Simulation summary

- tetragonal Ag2TlKS2 in P4/nmm, #129: DFT-HSE06 calculated smallest direct band-gap energy E_g,dir 1.65 eV
- tetragonal Al2OsMo in P4mm, #99: DFT-PBE E_form -0.30 eV atom⁻¹
- Rb2PdSe2S4 in P42/m: DFT-PBEsol total magnetic moment per atom 0.00 μ_B/atom
- cubic Ni7O8 in Fm-3m, #225: r2SCAN+U maximum atomic magnetic moment μ_max 1.66 μ_B, magnetization 0.00 T, magnetic energy difference ΔE = E_other − E_FM (lowest-energy other order) -106.6 meV per magnetic atom
- rhombohedral BiSr3I3 in R-3c, #167: DFT-r2SCAN E_form -1.64 eV atom⁻¹
- orthorhombic Ir2Na2Cs4O9 in Fmmm, #69: DFT-r2SCAN volume per atom 20.2 Å3/atom
- monoclinic Cr3KSeS4 in C2/m, #12: DFT-r2SCAN total magnetic moment per atom 0.67 μ_B/atom
- LiAgIn2Te4 in I-4: DFT-r2SCAN total magnetic moment per atom 0.00 μ_B/atom